## substitutional N on an O site with added H near the amorphous SiO2/amorphous InGaZnO4 interface, 1.3 Å into the amorphous InGaZnO4 from interface 1
r2SCAN results
remark: one site in one model; includes a wider rearrangement of the stack; an unsure charge correction; the passivant doesn't stay bonded at the defect; not checked against measurements
binding energy of H relative to interstitial H at 6.0 Å into the amorphous InGaZnO4, positive for bound, EF at the a-InGaZnO4 VBM: 0.23 eV
H dissociation energy to interstitial H 6.0 Å into a-InGaZnO4, EF at mid-gap of a-InGaZnO4: 0.23 eV